First-principles data

* alpha-quartz SiO2 in P3221, Nb substituting for Si, 1 in 9: GGA-PBEsol total spin moment ms of the cell 1 Bohr magnetons
* MgBi2O4 in C2/m, No. 12: r²SCAN enthalpy of formation -1.72 eV atom⁻¹
* cubic double perovskite strontium aluminum niobate, As_Nb, 1/4 substitution: HSE substitution energy E_sub 5.90 eV
* Co4Si5 in P21/m, No. 11, Ru_Co (site 1 of 4), 1/16 substitution: GGA-PBEsol substitution energy E_sub 0.51 eV